Calculated properties

* In3Ga2As3Sb2 (space group Imm2), (100) surface, 4.3 Å film: HISS ionization energy 5.30 eV
* RhTi2 (space group I4/mmm), (001) face, slab thickness = 14.5 Å: r2SCAN-L (remark: doubtful: it includes the strain energy of another functional's geometry) surface energy σ 2.71 J/m^2